First-principles data

reaction Rh(CH3C(O)CHC(CH2)O)(cod)* → Rh(cod)* + CH3C(O)CHC(CH2)O* on Rh(100), cod: 1,5-cyclooctadiene / optB88-vdW//rev-vdW-DF2 (remark: the same calculation in rev-vdW-DF2 missed its lab check; a bond is so stretched that an adsorbate may be little more than its pieces; the saddle has no imaginary mode on a rigid slab; the barrier may be too low, as DFT didn't follow the whole path) / E$_a$ from the adsorbed reactant: 0.42 eV